Calculated properties

Potassium diffusing by the vacancy mechanism in cubic TiN (Fm-3m, no. 225) (at a Ti lattice site with a paired Ti vacancy, rich limits bounded by the pure elements or by spontaneously forming vacancies, no competing compounds included) was studied in PBEsol on r²SCAN geometries (remark: the same calculation in r2SCAN missed its lab check; diffusion in real samples may be far faster), where its activation energy of diffusion with equilibrium vacancies (Ti-rich) equals 6.26 eV and its activation energy of diffusion with equilibrium vacancies (N-rich) equals 3.72 eV.
Within r²SCAN, As on Ti's site at the top of the slip by 1/3[-12-10] on (10-10) in Ti (P63/mmc) (remark: not checked against measurements; this method probably overstates the magnetism) is found to have a segregation energy (on the site nearest the fault plane, negative if bound) of 0.288 eV and a segregation energy (on the lowest site near the fault, negative if bound) of -0.435 eV.
Interstitial oxygen diffusion in hexagonal Re (P6_3/mmc, no. 194) was studied in PBEsol on rescaled r²SCAN geometries (remark: the same calculation in r2SCAN missed its lab check on diffusivities; reaching this path from the most stable site may cost more), where its migration barrier for diffusion in three dimensions (without zero-point energy) equals 1.51 eV and its migration barrier for diffusion in three dimensions (with zero-point energy from r2SCAN) equals 1.46 eV.
Within HSE06 (partly with r²SCAN force constants) + T-matrix and Boltzmann transport, a Mn_Ga center in beta-Ga2O3 (C2/m, no. 12) (oct. Ga site, uncharged, 4 unpaired e⁻, defect conc. 1E20/cm³, direction-averaged) (remark: the same calculation in r2SCAN missed its lab check; leaves out scattering by the defect's spin or reorientation) is found to have a lattice thermal conductivity at 300 K (free paths limited by boundaries to 20 nm) of 5.44 W/(m K), a lattice thermal conductivity at 300 K (free paths limited by boundaries to 100 nm) of 8.66 W/(m K) and a lattice thermal conductivity at 300 K (free paths limited by boundaries to 1000 nm) of 12.9 W/(m K).
the aqueous cleavage of the Si-H bond of SiH-H on an edge of a ten-atom cage cut from silicon and capped with H, as on a (100) face (a cluster model of silicon) by HF2⁻ with NH4⁺ (3 more waters included explicitly, 1 mol dm⁻³ etchant with its components already associated, proceeds associatively) was studied in ωB97M-V/SMD//B3LYP-D4 (remark: this method missed its lab check), where its gas-phase electronic part of the Gibbs energy barrier at 25 °C equals 63.0 kJ/mol, its continuum solvation part of the Gibbs energy barrier at 25 °C equals -34.7 kJ/mol, its zero-point part of the Gibbs energy barrier at 25 °C equals 2.5 kJ/mol, its thermal enthalpy part of the Gibbs energy barrier at 25 °C equals 1.2 kJ/mol and its entropic (-TΔS) part of the Gibbs energy barrier at 25 °C equals 52.2 kJ/mol.
The band of the rock of CH3 bonded to Ru and Si (the 2nd highest in wavenumber of 3 such; one mode per cell) at the reacting site before the step SiMe3* → SiMe2* + Me* (earlier: SiMe3(NMe2) dissociates at its bond to NMe2) on clean Ru(0001) surface (lateral cell size 1.0 nm²) was studied in r²SCAN+rVV10 (remark: such values missed their lab check in r2SCAN+rVV10), where its harmonic wavenumber equals 769 cm-1.
Within HSE, near-interfacial H_i defect in an a-La2O3/a-SiO2 stack (3.1 Å from interface 1 in a-La2O3, coordinated by 1 La and 1 O in the +1 charge state and by 3 La in the -1 charge state) (remark: one site in one model; a metastable level; the H stays a proton, with its electrons on the stack's own atoms; this method missed its lab check; includes rebonding) is found to have a vertical level above valence band of amorphous La2O3 (charge 0 to +1) of 2.90 eV, a relaxation energy after the vertical transition (charge 0 to +1) of 1.15 eV and a mass-weighted displacement ΔQ between the charge states (+1/0) of 4.6 amu^½ Å.
The band of the C-H stretch of CH bonded to two C and Ru (5 modes per cell) at the reacting site before the step O-Ru(C5H5)* + H2O + H2O → O-Ru(OH)* + CpH + H2O (earlier: RuCp2 binds at O-H and loses Cp as CpH) on OH-terminated α-cristobalite SiO2(101) with 4.9 single Si-OH groups per nm² (lateral cell size 1.6 nm²) was studied in GGA-PBEsol, where its mean length of the stretching bonds equals 1.092 Å.
An O atom (bonded to 2 Ga and 1 Zn at 1.83 to 1.94 Å) in Ga-Zn-O in the amorphous phase (Ga:Zn at. ratio 5:1) (quenched structure 4, no defects) was studied in LAK on r²SCAN geometries (remark: such values missed their lab check; a learned potential made the glass), where its quadrupole coupling C_Q of ¹⁷O equals 4.41 MHz.
The band of the umbrella of CH3 bonded to three Mo (mixed with the antisymmetric deformation of CH3 bonded to three Mo; one mode per cell) at the reacting site after the step GaMe3 → GaMe2* + Me* on clean Mo(110) surface (lateral cell size 1.1 nm²) was studied in rev-vdW-DF2 (remark: not checked against measurements; the product may have lower forms), where its infrared intensity (per cell, field normal to the surface) equals 8.7 km/mol.
Within one-shot HSE06 on r²SCAN+rVV10 orbitals and geometries, an isolated slab with 6 metal-atom layers built from bulk P21/c ZrO2 in the (001) orientation (p(2×1), clean surfaces, 1 Ce on Zr sites per 54 Å², dopants in the central layers) (remark: not checked against measurements; the k-mesh can miss a band edge) is found to have an ionisation energy (face with the higher vacuum level) of 8.90 eV, an ionisation energy (face with the lower vacuum level) of 8.82 eV, an electron affinity (face with the higher vacuum level) of 4.13 eV, an electron affinity (face with the lower vacuum level) of 4.05 eV and a calculated band gap (counting any surface states) of 4.77 eV.
Within HSE06+D3(BJ)//r²SCAN+rVV10, a supported Nb_2 cluster on bare GaAs(110) (unreacted with the surface) (remark: the same calculation in r2SCAN+rVV10 missed its lab check; an atom lies within the surface; rests on an intact structure that is metastable against reacting with the surface) is found to have an energy of the heaped or upright form less the flat-lying form of -0.29 eV.
Within r²SCAN on HSE06 geometries, the C_B–Si_B complex in c-BN (charge +1, spin 1/2, about Cs symmetry, nucleus: B with 4 N at 1.54 to 1.57 Å, 2.32 Å from the atom with the most spin) (remark: this charge is never the stable one; in a test radical the isotropic part was over 25% off the all-electron value) is found to have an isotropic ¹¹B hyperfine coupling a of 19.4 MHz and an axial ¹¹B hyperfine coupling b (A∥ = a + 2b) of 1.37 MHz.
a freestanding (001)-oriented Hf0.5Zr0.5O2 thin film 6 cation layers thick, cut from the ferroelectric orthorhombic Pca2_1 phase (P along c, Hf/Zr alternating planes, 1×2, +P face capped with 2 OH⁻ and −P face with 2 H⁺, 2×Ga_Hf and 1×V_O per 53 Å² cell, dopants in the topmost cation layer at the OH⁻-capped +P face) was studied in r²SCAN on r²SCAN+rVV10 geometries (remark: not checked against measurements; sensitive to the arrangement of H), where its change on doping in the vacuum-level step (polarization's positive face minus polarization's negative face) equals 0.10 eV.
Within PBE0-D3(BJ)/SMD//B3LYP-D4, the aqueous cleavage of the Si-O bond of Si(OH)2-O in the ring Si(OH)2O(SiH2O) (a cluster model of strained SiO2) by OH⁻ with N(CH3)4⁺ (3 more waters included explicitly, 1 mol dm⁻³ etchant with its components already associated, proceeds associatively) (remark: this method missed its lab check) is found to have a Gibbs energy barrier at 25 °C (largest rise from the reactants or any minimum reached first) of 36.8 kJ/mol and a log10 of the Eyring rate per bond in s⁻¹ (25 °C, 1 mol/L of preassociated etchant) of 6.3.
Within harmonic transition-state theory on r²SCAN+rVV10//rev-vdW-DF2, oxygen-assisted abstraction Ir(CH2CHCH2)3* + O* → Ir(CH2CHCH2)2(CH2CHCH)* + OH* on Ir(211) precovered with 7.7 O per nm² (simulation cell of 1.82 nm² in the surface plane) (remark: the same calculation in rev-vdW-DF2 missed its lab check on clean surfaces' barriers; a lower path, on which other bonds change too, may exist; may be too fast, as any rise to the separated fragments isn't counted) is found to have a log10 of the forward rate constant in s⁻¹ (200 °C, per site at unit coverages) of 5.5, a log10 of the forward rate constant in s⁻¹ (300 °C, per site at unit coverages) of 6.4 and a log10 of the forward rate constant in s⁻¹ (400 °C, per site at unit coverages) of 7.1.
B diffusion into the Rh(110) surface (1.6 B atoms/nm², from the lowest-energy site within 2.15 Å below the surface to the lowest-energy site at a depth of 2.15–4.3 Å) was studied in rev-vdW-DF2 (remark: not checked against measurements; a host atom moved far off its site), where its overall barrier (without zero-point energy) equals 2.11 eV, its zero-point correction to the barrier equals 0 eV and its rate prefactor (300 °C) equals 4.6e+12 s⁻¹.
hydrolytic cleavage of the gallium–oxygen bond of the Ga2O3 model compound Ga(OH)2(H2O)-OGa(OH)2(H2O) by H3O⁺ in aqueous acid (hydrolysis in 1 M etchant with 3 extra explicit solvent waters) was studied in PBE0-D3(BJ)/SMD//B3LYP-D4 (remark: this method missed its lab check; includes the metal's uptake of water; the metal may hold too few waters; forms with a further bridge, which can be much lower, were left out), where its Gibbs energy of the reactant complex relative to the separated reactants (25 °C) equals -12.5 kJ/mol, its Gibbs energy of the transition state relative to the separated reactants (Ga-O breaks, 25 °C) equals 20.0 kJ/mol and its Gibbs energy of the product complex relative to the separated reactants (25 °C) equals -7.1 kJ/mol.
Within DD-PBE0 on HSE06 geometries, Al on C's site next to N on C's site in C (Fd-3m) (charge +1, spin 1/2, about Cs symmetry, nucleus: C with 4 C at 1.50 to 1.56 Å, 1.5 Å from the atom with the most spin, mean of 2 alike) (remark: probably depends on the cell's size) is found to have an isotropic ¹³C hyperfine coupling a of -5.39 MHz, an axial ¹³C hyperfine coupling b (A∥ = a + 2b) of 2.07 MHz and a net spin on the atom (in its Voronoi cell) of 0.009 electrons.
Within r²SCAN on HSE06 geometries, the Si_Hf–O_i complex in ordered Hf0.5Zr0.5O2 (Pc, no. 7) (polar orthorhombic phase, Hf and Zr in alternate (001) planes, charge -1, spin 1/2, about C1 symmetry, nucleus: O with 2 Zr at 2.03 to 2.18 Å and 1 Hf at 2.12 Å, 4.57 Å from the atom with the most spin) (remark: this charge is never the stable one; in a test radical the isotropic part was over 25% off the all-electron value) is found to have an isotropic ¹⁷O hyperfine coupling a of -5.86 MHz and an axial ¹⁷O hyperfine coupling b (A∥ = a + 2b) of -3.83 MHz.
Within HISS, a Ga dangling bond (backed by three As) with Mg in place of the Ga near the interface of Al2O3 on In0.5Ga0.5As(110) (in In0.5Ga0.5As, 0.8 Å from interface 2 (lower (110) face of In0.5Ga0.5As, against Al2O3)) (remark: one site in one model; shallow levels aren't counted) is found to have a stable charge across the gap of In0.5Ga0.5As of 0.00 e.
The ligand transfer O* + PCl3 → O-PCl2* + Cl*, which hands Cl to a top Ti atom (originally bonded to 5 O) on bare rutile TiO2(110) (1.15 nm² cell) was studied in HSE06-D3(BJ)//r²SCAN+rVV10 (remark: not checked against measurements; a higher saddle may lie on the way; a lower path may exist; a spin crossing wasn't calculated; its electronic state is in doubt; other bonds change too; sensitive to the slab's thickness; the saddle covers only a later part of the step; the saddle covers only part of the step), where its reverse barrier equals 0.82 eV.
Within CCSD(T)//ωB97X-D3(BJ), the gas-phase dissociation AuMe(PF3) → Au(PF3) + CH3 (remark: not checked against measurements) is found to have a bond dissociation energy at 0 K of 3.34 eV.
Within r²SCAN, an O atom (bonded to 2 In and 2 Ga; 3.95 Å from the defect) at an O vacancy (charge 0; the missing O was bonded to 3 In; nearest metals In at 1.7 Å, In at 2.0 Å, In at 2.2 Å, In at 3.2 Å and In at 3.3 Å) in In-Ga-O in the amorphous phase (In:Ga at. ratio 2:1) (remark: such values missed their lab check; a learned potential made the glass; the sign means little, as η is near 1) is found to have a quadrupole coupling C_Q of ¹⁷O of 2.56 MHz and a field-gradient asymmetry η of 0.90.